Task: estimate the HSE03 result for the tetragonal Rh3Cu (100) surface [#139] (3.7 Å film).
Answer: work function 4.97 eV

Task: estimate the DFT-r2SCAN result for the tetragonal Ta2Ru3IrAl2 (110) surface [#99] (10.8 Å film).
Answer: work function 4.69 eV

Q: What does DFT-r2SCAN give for a slab cut parallel to the (10-10) plane of Y6GaAs2 (about 14 Å thick (on the ordered crystal's own axes), with Lu for the outermost Y)?
A: The work function is 3.03 eV.

Q: What does DFT-PBEsol give for the tetragonal FeCoSn4 (100) surface [#97] (12.6 Å film)?
A: The work function is 4.34 eV.

Q: What does DFT (LDA) give for the (101) surface of VCr2Mn3 [P4/mmm] (8.0 Å film)?
A: The work function is 4.39 eV.

Task: estimate the r2SCAN+rVV10 result for the orthorhombic Ti3Ga (100) surface [#59] (9.2 Å film).
Answer: work function 4.43 eV

Q: What does BEEF-vdW give for a slab cut parallel to the (101) plane of BaPt4Al4 (about 8 Å thick (on the ordered crystal's own axes), with Ga for the outermost Al)?
A: The work function is 4.44 eV.

Q: What does DFT-PBEsol give for the tetragonal Ti8Nb (001) surface [#139] (4.0 Å film)?
A: The work function is 4.20 eV.

Task: estimate the DFT-PBEsol result for the orthorhombic NbMo2Pt (110) surface [#40] (8.2 Å film).
Answer: work function 4.41 eV

Q: What does DFT-PBEsol give for the tetragonal RhCo (110) surface [#123] (9.2 Å film)?
A: The work function is 4.94 eV.

Task: estimate the DFT (LDA) result for the tetragonal CaRuRhAs2 (100) surface [#119] (6.1 Å film).
Answer: work function 4.35 eV

Task: estimate the DFT-r2SCAN result for the (11-20) surface of La2Zr3Zn2 [R3m] (7.6 Å film).
Answer: work function 3.31 eV

Task: estimate the r2SCAN+SOC result for the orthorhombic TiRhSi (100) surface [#62] (6.2 Å film).
Answer: work function 3.06 eV

Q: What does DFT-PBEsol give for the (001) surface of Al2V2O7 [C2/c] (14.5 Å film)?
A: The work function is 4.92 eV.

Q: What does DFT-HSE06 give for the cubic Sc2PdAg (110) surface [#225] (9.4 Å film)?
A: The work function is 3.44 eV.

Q: What does DFT-HSE06 give for a slab cut parallel to the (110) plane of TaNiAl2 (about 8 Å thick (on the ordered crystal's own axes))?
A: The work function is 4.42 eV.

Task: estimate the DFT-r2SCAN result for a sheet of Nb2WS4Se2 (remark: doubtful).
Answer: work function 6.11 eV

Task: estimate the DFT-r2SCAN result for the (100) surface of Sr2Pt2In [C2/c] (5.0 Å film).
Answer: work function 2.61 eV

Task: estimate the vdW-DF-C09 result for the orthorhombic Ni5Ga6 (001) surface [#71] (11.9 Å film).
Answer: work function 4.62 eV

Q: What does DFT-HSE06 give for the tetragonal Fe8Si (100) surface [#139] (10.9 Å film) (remark: doubtful)?
A: The work function is 3.67 eV.

Q: What does DFT-r2SCAN give for the (11-20) surface of MgScAu2Si2 [P-6m2] (4.2 Å film)?
A: The work function is 4.34 eV.

Q: What does DFT-r2SCAN give for the tetragonal MoFe4 (110) surface [#87] (4.5 Å film) (remark: doubtful)?
A: The work function is 3.99 eV.

Q: What does DFT-HSE06 give for the monoclinic Pd3AgTe (010) surface [#11] (9.4 Å film)?
A: The work function is 4.64 eV.

Task: estimate the r2SCAN+D3(BJ) result for the (110) surface of CaBi [P4/mmm] (7.9 Å film).
Answer: work function 3.24 eV

Q: What does MS1 give for the cubic ZrIrCuAl (110) surface [#216] (8.9 Å film)?
A: The work function is 3.88 eV.

Q: What does rev-vdW-DF2 give for the (110) surface of Sc4Pd5Ag [P4/mmm] (7.0 Å film)?
A: The work function is 4.05 eV.

Task: estimate the r2SCAN+rVV10 result for the tetragonal Sc2NiAg (110) surface [#123] (6.7 Å film).
Answer: work function 3.51 eV

Q: What does WC give for a slab cut parallel to the (11-20) plane of Sc2SnN (about 10 Å thick (on the ordered crystal's own axes), with Y for the outermost Sc)?
A: The work function is 2.11 eV.

Q: What does DFT-HSE06 give for the tetragonal CoAg3Zn4 (110) surface [#123] (8.0 Å film)?
A: The work function is 4.26 eV.

Task: estimate the DFT-PBEsol result for a slab cut parallel to the (100) plane of V2Al3 (about 9 Å thick ({310} on the underlying cubic axes), with Sn for the outermost Al).
Answer: work function 4.01 eV

Q: What does DFT-PBEsol give for the cubic MgRh4Se8 (001) surface [#216] (10.4 Å film)?
A: The work function is 5.37 eV.

Task: estimate the DFT-PBEsol result for the tetragonal SrIr2Si2 (100) surface [#129] (4.1 Å film).
Answer: work function 3.65 eV